DFT results

wurtzite AlN with 4.17% Be and 4.17% Zr on the cation sublattice, zero stress, one Al44Be2Zr2N48 SQS supercell, coherent switching path through the planar layered-hexagonal structure by r2SCAN+rVV10 (remark: this method missed its lab check; real films switch at far lower fields) => intrinsic coercive field from the path's steepest slope (forward) 26.9 MV/cm, intrinsic coercive field from the path's steepest slope (backward) 27.4 MV/cm
wurtzite AlN with oxygen substituted on 6.25% of anion sites and a compensating cation-vacancy concentration of 2.08% of cation sites, (0001) film at -2% biaxial strain, Al47N45O3 cell, uniform polarization reversal through the layered hexagonal structure by DFT-PBEsol (remark: the same calculation in r2SCAN+rVV10 missed its lab check; real films switch at far lower fields) => intrinsic coercive field from the path's steepest slope (forward) 43.1 MV/cm, intrinsic coercive field from the path's steepest slope (backward) 43.1 MV/cm
N,F-codoped polar orthorhombic Hf0.5Zr0.5O2 (Pca2_1) with N on 1.56% and F on 1.56% of the anion sites, zero pressure, single Hf16Zr16O62NF SQS realization, uniform (no nucleation or domain walls) switching via Pbcm with through-plane O displacement past the cations by r2SCAN+rVV10 (remark: this method missed its lab check; real films switch at far lower fields) => intrinsic coercive field from the path's steepest slope (forward) 16.2 MV/cm, intrinsic coercive field from the path's steepest slope (backward) 16.3 MV/cm
Pca2₁ ZrO2 with an uncompensated oxygen-vacancy concentration of 3.12% of the O sublattice, (001) thin film, ε_biaxial = 0%, Zr32O62 supercell, coherent switching by interchange of the polar and spacer layers by DFT (LDA) (remark: the same calculation in r2SCAN+rVV10 missed its lab check; real films switch at far lower fields) => intrinsic coercive field from the path's steepest slope (forward) 11.5 MV/cm, intrinsic coercive field from the path's steepest slope (backward) 8.0 MV/cm
wurtzite Zn0.67Mg0.33O doped with Ce (2.08% of cation sites), charge-compensated by cation vacancies (2.08% of cation sites), zero stress, one Zn30Mg16CeO48 SQS supercell, coherent switching path through the planar layered-hexagonal structure by DFT-PBEsol (remark: the same calculation in r2SCAN+rVV10 missed its lab check; probably an upper bound; real films switch at far lower fields) => intrinsic coercive field from the path's steepest slope (forward) 14.7 MV/cm, intrinsic coercive field from the path's steepest slope (backward) 11.4 MV/cm
Y/V co-substituted Pca2₁ ZrO2 (Y on 9.38% of cation sites, V on 9.38% of cation sites), zero pressure, single Zr26Y3V3O64 SQS realization, uniform (no nucleation or domain walls) switching via Pbcm with through-plane O displacement past the cations by r2SCAN+rVV10 (remark: this method missed its lab check; the polar phase is strongly distorted; real films switch at far lower fields) => intrinsic coercive field from the path's steepest slope (forward) 12.4 MV/cm, intrinsic coercive field from the path's steepest slope (backward) 8.5 MV/cm
scandium-doped HfO2 in the polar Pca2_1 phase, Sc on 6.25% of cation sites with compensating V_O on 1.56% of O sites, film orientation (001), biaxial strain -2%, one Hf30Sc2O63 SQS, switching path: uniform, via Pbcm, oxygen through the cation planes by r2SCAN+rVV10 (remark: this method missed its lab check; real films switch at far lower fields) => intrinsic coercive field from the path's steepest slope (forward) 21.3 MV/cm, intrinsic coercive field from the path's steepest slope (backward) 22.0 MV/cm
scandium-doped HfO2 in the polar Pca2_1 phase, Sc on 12.5% of cation sites with compensating V_O on 3.12% of O sites, film orientation (001), biaxial strain +2%, one Hf28Sc4O62 SQS, switching path: uniform, via Pbcm, oxygen through the cation planes by DFT-PBEsol (remark: the same calculation in r2SCAN+rVV10 missed its lab check; includes an atom's hop to another site; real films switch at far lower fields) => intrinsic coercive field from the path's steepest slope (forward) 16.1 MV/cm, intrinsic coercive field from the path's steepest slope (backward) 17.5 MV/cm
wurtzite Al0.75Sc0.25N with Zn on 2.08% of the cation sites and Hf on 2.08% of the cation sites, stress-free, one quasi-random Al34Sc12HfZnN48 cell, uniform polarization reversal through the layered hexagonal structure by DFT-r2SCAN (remark: the same calculation in r2SCAN+rVV10 missed its lab check; real films switch at far lower fields) => intrinsic coercive field from the path's steepest slope (forward) 17.8 MV/cm, intrinsic coercive field from the path's steepest slope (backward) 16.8 MV/cm
polar orthorhombic (Pca21) HfO2 with Gd on 6.25% of the cation sites and compensating vacancies on 1.56% of the O sites, (111) film at -1% biaxial strain, one quasi-random Hf30Gd2O63 cell, uniform polarization reversal through the tetragonal structure by DFT (LDA) (remark: the same calculation in r2SCAN+rVV10 missed its lab check; real films switch at far lower fields) => intrinsic coercive field from the path's steepest slope (forward) 13.5 MV/cm, intrinsic coercive field from the path's steepest slope (backward) 10.9 MV/cm
Si-alloyed polar Pca2₁ Hf0.25Zr0.75O2 with Si on 3.12% of cation sites, zero stress, single Zr24Hf7SiO64 SQS cell, homogeneous polarization switching with polar and spacer layers interchanged by r2SCAN+rVV10 (remark: this method missed its lab check; another path to the same state is lower; real films switch at far lower fields) => intrinsic coercive field from the path's steepest slope (forward) 13.5 MV/cm, intrinsic coercive field from the path's steepest slope (backward) 13.5 MV/cm
Hf0.5Zr0.5O2, polar orthorhombic phase (Pca21), film orientation (011), biaxial strain +3%, one Hf16Zr16O64 SQS, switching path: uniform, via Pbcm, oxygen through the cation planes by r2SCAN+rVV10 (remark: this method missed its lab check; real films switch at far lower fields) => intrinsic coercive field from the path's steepest slope (forward) 13.8 MV/cm, intrinsic coercive field from the path's steepest slope (backward) 14.2 MV/cm
scandium-doped ZrO2 in the polar Pca2_1 phase, Sc on 12.5% of cation sites with compensating V_O on 3.12% of O sites, (111)-oriented film at 0% epitaxial strain, biaxial, one Zr28Sc4O62 special quasirandom structure, uniform switching through the t-phase by DFT-PBEsol (remark: the same calculation in r2SCAN+rVV10 missed its lab check; the polar phase is strongly distorted; real films switch at far lower fields) => intrinsic coercive field from the path's steepest slope (forward) 5.4 MV/cm, intrinsic coercive field from the path's steepest slope (backward) 4.9 MV/cm
neodymium-doped HfO2 in the polar Pca2_1 phase, Nd on 6.25% of cation sites with compensating V_O on 1.56% of O sites, (111) film, -2% biaxial strain, Hf30Nd2O63 SQS cell, homogeneous polarization switching with polar and spacer layers interchanged by DFT-PBEsol (remark: the same calculation in r2SCAN+rVV10 missed its lab check; real films switch at far lower fields) => intrinsic coercive field from the path's steepest slope (forward) 7.9 MV/cm, intrinsic coercive field from the path's steepest slope (backward) 8.5 MV/cm
polar orthorhombic (Pca21) Hf0.5Zr0.5O2 with Ag on 6.25% of the cation sites and compensating vacancies on 4.69% of the O sites, stress-free, one quasi-random Hf15Zr15Ag2O61 cell, uniform polarization reversal with oxygen crossing the cation planes, through Pbcm by DFT-PBEsol (remark: the same calculation in r2SCAN+rVV10 missed its lab check; real films switch at far lower fields) => intrinsic coercive field from the path's steepest slope (forward) 21.9 MV/cm, intrinsic coercive field from the path's steepest slope (backward) 17.3 MV/cm
polar orthorhombic (Pca21) Hf0.5Zr0.5O2 with Ge on 6.25% of the cation sites and Ti on 6.25% of the cation sites, stress-free, one quasi-random Hf14Zr14Ge2Ti2O64 cell, uniform polarization reversal through the tetragonal structure by DFT (LDA) (remark: the same calculation in r2SCAN+rVV10 missed its lab check; real films switch at far lower fields) => intrinsic coercive field from the path's steepest slope (forward) 8.9 MV/cm, intrinsic coercive field from the path's steepest slope (backward) 9.6 MV/cm
Sc/W co-substituted Pca2₁ HfO2 (Sc on 12.5% of cation sites, W on 6.25% of cation sites), zero stress, single Hf26Sc4W2O64 SQS cell, homogeneous polarization switching with polar and spacer layers interchanged by DFT-r2SCAN (remark: the same calculation in r2SCAN+rVV10 missed its lab check; another path to the same state is lower; real films switch at far lower fields) => intrinsic coercive field from the path's steepest slope (forward) 14.3 MV/cm, intrinsic coercive field from the path's steepest slope (backward) 22.2 MV/cm
Ce-alloyed polar Pca2₁ HfO2 with Ce on 12.5% of cation sites, (111) film, 0% biaxial strain, Hf28Ce4O64 SQS cell, homogeneous polarization switching with polar and spacer layers interchanged by DFT-r2SCAN (remark: the same calculation in r2SCAN+rVV10 missed its lab check; another path to the same state is lower; real films switch at far lower fields) => intrinsic coercive field from the path's steepest slope (forward) 11.8 MV/cm, intrinsic coercive field from the path's steepest slope (backward) 11.4 MV/cm
aluminum-doped HfO2 in the polar Pca2_1 phase, Al on 12.5% of cation sites with compensating V_O on 3.12% of O sites, (111) film, 0% biaxial strain, Hf28Al4O62 SQS cell, homogeneous polarization switching with polar and spacer layers interchanged by DFT-PBEsol (remark: the same calculation in r2SCAN+rVV10 missed its lab check; a more distorted form of the stress-free polar phase is lower; another path to the same state is lower; real films switch at far lower fields) => intrinsic coercive field from the path's steepest slope (forward) 6.2 MV/cm, intrinsic coercive field from the path's steepest slope (backward) 5.4 MV/cm
calcium-doped ZrO2 in the polar Pca2_1 phase, Ca on 6.25% of cation sites with compensating V_O on 3.12% of O sites, film orientation (111), biaxial strain 0%, one Zr30Ca2O62 SQS, switching path: uniform, via Pbcm, oxygen through the cation planes by DFT-PBEsol (remark: the same calculation in r2SCAN+rVV10 missed its lab check; the polar phase is strongly distorted; real films switch at far lower fields) => intrinsic coercive field from the path's steepest slope (forward) 14.8 MV/cm, intrinsic coercive field from the path's steepest slope (backward) 18.7 MV/cm
lutetium-doped ZrO2 in the polar Pca2_1 phase, Lu on 6.25% of cation sites with compensating V_O on 1.56% of O sites, (111)-oriented film at +2% epitaxial strain, biaxial, one Zr30Lu2O63 special quasirandom structure, uniform switching through the t-phase by DFT-PBEsol (remark: the same calculation in r2SCAN+rVV10 missed its lab check; the tetragonal structure is distorted; real films switch at far lower fields) => intrinsic coercive field from the path's steepest slope (forward) 6.1 MV/cm, intrinsic coercive field from the path's steepest slope (backward) 4.9 MV/cm
wurtzite GaN with Mg on 16.7% of the cation sites and Ti on 16.7% of the cation sites, (0001) film at -2% biaxial strain, one quasi-random Ga32Mg8Ti8N48 cell, uniform polarization reversal through the layered hexagonal structure by DFT-r2SCAN (remark: the same calculation in r2SCAN+rVV10 missed its lab check; real films switch at far lower fields) => intrinsic coercive field from the path's steepest slope (forward) 38.4 MV/cm, intrinsic coercive field from the path's steepest slope (backward) 37.9 MV/cm
wurtzite ZnO with Na on 16.7% of the cation sites and Y on 16.7% of the cation sites, stress-free, one quasi-random Zn32Na8Y8O48 cell, uniform polarization reversal through the layered hexagonal structure by r2SCAN+rVV10 (remark: this method missed its lab check; real films switch at far lower fields) => intrinsic coercive field from the path's steepest slope (forward) 8.5 MV/cm, intrinsic coercive field from the path's steepest slope (backward) 7.1 MV/cm
Ba/Nb co-substituted Pca2₁ ZrO2 (Ba on 3.12% of cation sites, Nb on 6.25% of cation sites), zero pressure, single Zr29Nb2BaO64 SQS realization, uniform (no nucleation or domain walls) switching via Pbcm with through-plane O displacement past the cations by DFT (LDA) (remark: the same calculation in r2SCAN+rVV10 missed its lab check; real films switch at far lower fields) => intrinsic coercive field from the path's steepest slope (forward) 14.9 MV/cm, intrinsic coercive field from the path's steepest slope (backward) 15.1 MV/cm
wurtzite AlN with Be on 25% of the cation sites and Si on 25% of the cation sites, stress-free, one quasi-random Al24Be12Si12N48 cell, uniform polarization reversal through the layered hexagonal structure by DFT (LDA) (remark: the same calculation in r2SCAN+rVV10 missed its lab check; real films switch at far lower fields) => intrinsic coercive field from the path's steepest slope (forward) 36.6 MV/cm, intrinsic coercive field from the path's steepest slope (backward) 36.2 MV/cm
polar orthorhombic Hf0.5Zr0.5O2 with both Si substitution (3.12% of cation sites) and uncompensated O-site vacancies (3.12% of O sites), zero external stress, single Zr16Hf15SiO62 SQS cell, concerted ferroelectric switching via tetragonal geometry by DFT (LDA) (remark: the same calculation in r2SCAN+rVV10 missed its lab check; real films switch at far lower fields) => intrinsic coercive field from the path's steepest slope (forward) 10.7 MV/cm, intrinsic coercive field from the path's steepest slope (backward) 6.3 MV/cm
wurtzite-phase AlN in which arsenic occupies 4.17% of the anion positions, stress-free conditions, Al48N46As2 computational cell, concerted polarization reversal of the whole cell via the layered hexagonal geometry by DFT (LDA) (remark: the same calculation in r2SCAN+rVV10 missed its lab check; real films switch at far lower fields) => intrinsic coercive field from the path's steepest slope (forward) 40.2 MV/cm, intrinsic coercive field from the path's steepest slope (backward) 40.2 MV/cm
wurtzite AlN with 8.33% Ca and 8.33% Sn on the cation sublattice, zero stress, one Al40Ca4Sn4N48 SQS supercell, coherent switching path through the planar layered-hexagonal structure by DFT-PBEsol (remark: the same calculation in r2SCAN+rVV10 missed its lab check; real films switch at far lower fields) => intrinsic coercive field from the path's steepest slope (forward) 25.0 MV/cm, intrinsic coercive field from the path's steepest slope (backward) 24.0 MV/cm
polar orthorhombic (Pca21) HfO2 with Tm on 12.5% of the cation sites and compensating vacancies on 3.12% of the O sites, stress-free, one quasi-random Hf28Tm4O62 cell, uniform polarization reversal with oxygen crossing the cation planes, through Pbcm by r2SCAN+rVV10 (remark: this method missed its lab check; real films switch at far lower fields) => intrinsic coercive field from the path's steepest slope (forward) 24.1 MV/cm, intrinsic coercive field from the path's steepest slope (backward) 31.5 MV/cm
Ti-alloyed polar Pca2₁ Hf0.5Zr0.5O2 with Ti on 12.5% of cation sites, (111) film, +2% biaxial strain, Hf14Zr14Ti4O64 SQS cell, homogeneous polarization switching with polar and spacer layers interchanged by DFT-PBEsol (remark: the same calculation in r2SCAN+rVV10 missed its lab check; real films switch at far lower fields) => intrinsic coercive field from the path's steepest slope (forward) 9.3 MV/cm, intrinsic coercive field from the path's steepest slope (backward) 8.9 MV/cm
Sr/W co-substituted Pca2₁ ZrO2 (Sr on 3.12% of cation sites, W on 3.12% of cation sites), zero external stress, single Zr30SrWO64 SQS cell, concerted ferroelectric switching via tetragonal geometry by DFT-r2SCAN (remark: the same calculation in r2SCAN+rVV10 missed its lab check; real films switch at far lower fields) => intrinsic coercive field from the path's steepest slope (forward) 8.2 MV/cm, intrinsic coercive field from the path's steepest slope (backward) 7.8 MV/cm
hexagonal wurtzite AlN with a cation-site Si fraction of 4.17% and an anion-site C fraction of 4.17%, zero stress, one Al46Si2C2N46 SQS supercell, coherent switching path through the planar layered-hexagonal structure by DFT-PBEsol (remark: the same calculation in r2SCAN+rVV10 missed its lab check; real films switch at far lower fields) => intrinsic coercive field from the path's steepest slope (forward) 27.8 MV/cm, intrinsic coercive field from the path's steepest slope (backward) 28.1 MV/cm